{"compound": "GaAl7N8", "space_group": "#8", "system": "substitutional Li on the Ga site, chemically ordered alloy", "method": "HSE06", "nearest-neighbour Li–N distance, charge state +3 [Å]": 1.82, "distance of the Li atom from the lattice site, charge +3 [Å]": 0.52, "nearest-neighbour Li–N distance, charge state +1 [Å]": 1.88, "distance of the Li atom from the lattice site, charge +1 [Å]": 0.12, "nearest-neighbour Li–N distance, charge state 0 [Å]": 1.88, "distance of the Li atom from the lattice site, charge 0 [Å]": 0.21}